Computed values

formula  case  method  remark  result
oxygen vacancy with an added fluorine atom near the interface of Al2O3 deposited on cation-terminated In0.5Ga0.5As(001)  0.1 Å from interface 1 into the In0.5Ga0.5As, whose upper (001) face is cation-terminated and abuts Al2O3  DFT-HSE06  one site in one model; this method missed its lab check  isotropic hyperfine coupling constant A_iso of the 115In nucleus with the most spin density, charge state 0 5793.3 MHz
V_As near the HfO2/InAs(001) interface (In-terminated InAs)  1.9 Å deep in InAs, measured from interface 1 (upper cation-terminated (001) face of InAs against HfO2), 4 In neighbours  DFT-HSE06  one site in one model; this method missed its lab check  isotropic hyperfine coupling constant A_iso of the 115In nucleus with the most spin density, charge state -2 2896.2 MHz
vacancy on the P site near the interface of Al2O3 and In-terminated InP (001)  4.9 Å into the InP from interface 2, the lower cation-terminated (001) face of InP against Al2O3, at a site bonded to 4 In  DFT-HSE06  one site in one model; this method missed its lab check  isotropic hyperfine coupling constant A_iso of the 115In nucleus with the most spin density, charge state +2 1142.9 MHz
V_As near the Al2O3/InAs(001) interface (In-terminated InAs)  5.1 Å deep in InAs, measured from interface 1 (upper cation-terminated (001) face of InAs against Al2O3), 4 In neighbours  DFT-HSE06  one site in one model; this method missed its lab check  isotropic hyperfine coupling constant A_iso of the 115In nucleus with the most spin density, charge state 0 3263.6 MHz